{"compound": "otherwise Cl-passivated Si(001)-(2 × 1) surface", "system": "reaction Ge2H6(g) → Ge2H5* + H* (dissociative adsorption) at the two atoms of one dimer (bare Si and bare Si), simulation box cross-sectional area: 2.36 nm2", "method": "transition-state theory on rev-vdW-DF2//r²SCAN+rVV10", "remark": "r2SCAN+rVV10 missed its lab check on barriers", "log10 of the rate of crossing the barrier in s⁻¹ (from the gas at 1 Torr, per free site, 600 °C)": 4.2, "log10 of the rate of crossing the barrier in s⁻¹ (from the gas at 1 Torr, per free site, 800 °C)": 3.8, "log10 of the rate of crossing the barrier in s⁻¹ (from the gas at 1 Torr, per free site, 1000 °C)": 3.6, "log10 of the rate constant of crossing the barrier in s⁻¹ (from the adsorbed state, 400 °C)": 10.8, "log10 of the rate constant of crossing the barrier in s⁻¹ (from the adsorbed state, 600 °C)": 11.2, "log10 of the rate constant of crossing the barrier in s⁻¹ (from the adsorbed state, 800 °C)": 11.5}
{"compound": "diiridium phosphide", "space_group": "#225", "method": "PBEsol + Boltzmann transport", "remark": "the same calculation in r2SCAN missed its lab check; the phonons aren't converged; the lattice has imaginary phonons at 295 K in one or more functionals", "electron mean free path at 295 K, as ρλ over the phonon-limited resistivity [nm]": 21.7, "current-weighted electron mean free path at 295 K [nm]": 22.4}
{"compound": "amorphous In-Zn oxide (In:Zn = 1:3)", "system": "In atom (with a share of the trapped electrons; neighbours O at 2.08, 2.12, 2.22 and 2.33 Å; nearest metal In at 2.79 Å; 2.96 Å from the defect) at interstitial H (charge -1; as a hydroxyl; nearest metals Zn at 2.4 Å, Zn at 2.5 Å, Zn at 2.6 Å, Zn at 2.6 Å and Zn at 2.7 Å)", "method": "LAK on r²SCAN geometries", "remark": "such values missed their lab check, which had only other elements; a learned potential made the glass; it may ionize in a larger cell; metals trap two of the electrons, and in HSE06 such forms are almost never as stable as charge +1", "quadrupole coupling C_Q of ¹¹⁵In [MHz]": 194, "field-gradient asymmetry η": 0.72}
{"compound": "aqueous cleavage of the Si-O bond of Si(CH(CH3)2)(OH)2-OSiH3 (a cluster model of a low-k film or a silane's monolayer) by OH⁻", "system": "3 extra explicit H2O, [etchant] = 1 M, associative pathway", "method": "ωB97M-V/C-PCM//B3LYP-D4", "remark": "this method missed its lab check", "Gibbs energy barrier at 25 °C (largest rise from the reactants or any minimum reached first) [kJ/mol]": 54.9, "log10 of the Eyring rate per bond in s⁻¹ (25 °C, 1 mol/L of etchant)": 3.2}
{"compound": "gaseous LaMe2(OH)", "system": "name: hydroxodimethyllanthanum", "method": "ωB97M-V//ωB97X-D3(BJ)", "remark": "not checked against measurements", "vertical ionization energy [eV]": 8.07, "adiabatic ionization energy [eV]": 7.15, "vertical electron affinity [eV]": 0.42, "adiabatic electron affinity [eV]": 0.48, "anion vertical detachment energy [eV]": 0.55}
{"compound": "an N vacancy near the interface of SiO2 on GaN(1-100)", "system": "0.6 Å into the GaN from interface 2, at a site bonded to 3 Ga + 1 Si", "method": "HISS", "remark": "one site in one model; the defect moves or rebonds away from this site; the same calculation in HSE06 missed its lab check", "transition level above valence band of GaN (+1/-1) [eV]": 3.65}
{"compound": "low-density non-crystalline InGaZnO₄ (mass density 5.24 g/cm³)", "system": "In atom (bonded to 5 O; 3.52 Å from the defect) at an O vacancy holding two H (charge +2; as one H on metal and a hydroxyl; the missing O was bonded to 2 Ga and 1 Zn; nearest metals Ga at 1.8 Å, Zn at 2.0 Å, Ga at 2.7 Å, Zn at 3.1 Å and Zn at 3.6 Å)", "method": "LAK on r²SCAN geometries", "remark": "such values missed their lab check, which had only other elements; a learned potential made the glass", "quadrupole coupling C_Q of ¹¹⁵In [MHz]": 160}
{"compound": "isolated HfO₂(111) slab of 4 cation planes built from the cubic P-43m phase", "system": "no adsorbates, symmetry imposed", "method": "r²SCAN on r²SCAN+rVV10 geometries", "remark": "not checked against measurements", "energy of the crystal that it was cut from relative to the bulk monoclinic (P21/c) phase [meV per cation]": 176.4}